Computed values

Compound  Space group  Case  Theory  Result
Ir3PtGe4  Pm  neutral missing Ir atom (site 1 of 3), 32-atom supercell, elemental reference states  DFT (r2SCAN)  E_f 0.83 eV
Sc6BSe5  C2/m  -  DFT-LDA  density of states N(E) averaged over approximately EF ± 0.4 eV 0.450 states/eV per atom
PtBiS  P213  (001) surface, 9.4 Å thin film  MS-B86bl  density of states N(E) averaged over approximately EF ± 0.2 eV 0.363 states/eV per atom
OsRuAl4  Pmc21  -  PBEsol+DMFT  long-time d-shell moment in the paramagnet (maximum over sites) 0.095 Bohr magnetons; largest instantaneous d-shell magnetic moment 1.391 Bohr magnetons; quasiparticle mass renormalization 1.053